{"compound": "otherwise H-terminated Si(110)", "system": "band of the Si-P stretch of PH2 bonded to Si (mixed with the motion of the slab's own bonds; one mode per cell) at the reacting site after the step PH3(g) → PH2* + H* (at two bonded surface atoms (bare Si and bare Si)), 1.3 nm² supercell", "method": "rev-vdW-DF2", "remark": "not checked against measurements; the product may have lower forms", "I_IR per cell (E ⊥ surface) [km/mol]": 1.6}
{"compound": "α-cristobalite SiO2(101) with 4.9 single silanols per nm²", "system": "band of the torsion of OH bonded to Si (mixed with the bend of OH bonded to two Hf; one mode per cell) at the reacting site after the step Hf-O-H* + HfCl4 → Hf-O-HfCl3* + HCl (earlier: HfCl4 binds at O-H and loses Cl as HCl, then H2O replaces the grafted group's Cl with OH, releasing HCl (three times)), 1.6 nm² cell", "method": "r2SCAN+rVV10", "remark": "not checked against measurements; the product may have lower forms; less sure, as it couples to atoms that were held", "I_IR per cell (E ⊥ surface) [km/mol]": 0.7}